Calculated properties

Calculations on the initial uptake of tricarbonyl(trimethylenemethane)ruthenium after the inhibitor bis(dimethylamino)dimethylsilane (100 Pa; a full layer wherever it stays) on bare C54-TiSi2(001) versus methylated amorphous SiO2 (a model of SiOCH), with 2.8 Si-CH3 and 1.4 OH per nm² (precursor gas at 10 Pa) with transition-state theory on rev-vdW-DF2//r2SCAN+rVV10 (no better than guessing on published processes) (remark: this method missed its lab check on sticking probabilities; first steps on ideal surfaces, not a film's selectivity; one patch of a glass that a learned potential made; the slab has a lower form; the slab may have a lower form; this approach missed its lab check on selectivity; uptake on SiOCH may be too high; uptake on TiSi2(001) may be too high) yield a log10 of the uptake rate ratio, TiSi2(001) versus SiOCH, 250 °C of 19.1 and a log10 of the uptake rate ratio, TiSi2(001) versus SiOCH, 350 °C of 16.7.